| Compound | Space group | Theory | Result |
|---|---|---|---|
| Ag2PF6 | C2/c | DFT (r2SCAN) | solar energy absorption of an opaque layer 72 %; visible light transmittance of a 10 nm film 99 % |
| Bi2PdIrO8 | No. 10 | DFT (r2SCAN) | unsigned quadrupole coupling constant (QCC) of Ir 211 MHz; frequency of the uppermost Ir NQR line 108 MHz |